Crystal	Symmetry	Theory	Result
AgCuCoLa2	P21/m, No. 11	r²SCAN	La-5d N(EF) per eV per La atom 0.93; La-4f N(EF) per eV per La atom 0.097; Co-3d N(EF) per eV per Co atom 0.49; Cu-3d N(EF) per eV per Cu atom 0.073; Ag-4d N(EF) per eV per Ag atom 0.038
SrPtAl	P4/nmm	r²SCAN	imaginary part of the interband dielectric function at 3 eV 4.3; imaginary part of the interband dielectric function at 5 eV 4.7
Sn3AlAu4Ba2	P-4m2, No. 115	r²SCAN	N(EF) including spin-orbit coupling 0.42 per eV per atom
V2Cr2OF6	Fd-3m, No. 227	r²SCAN+U	Curie-Weiss temperature θCW 125 K
Ni2MgSc2	Immm, No. 71	r²SCAN	imaginary part of the interband dielectric function at 3 eV 14; imaginary part of the interband dielectric function at 5 eV 5.9
CuPt3La4	Pm, No. 6	r²SCAN	D(EF) 0.82 per eV per atom
HfAsO4F	C2/m, No. 12	r²SCAN	density of states effective mass for electrons 1.7 m₀; effective conduction band density of states (300 K) 5.4e+19 cm⁻³; gap to the next-higher conduction band 0.35 eV; mh* 7.1 m₀; mdh* 16 m₀; effective density of states for holes at T = 300 K 1.6e+21 cm⁻³
Tm2Te4SO14	P-1, No. 2	r²SCAN	mean Bader atomic volume of thulium 12.0 Å³; mean Bader atomic volume of tellurium 18.1 Å³; mean Bader atomic volume of sulfur 3.5 Å³; mean Bader atomic volume of oxygen 14.0 Å³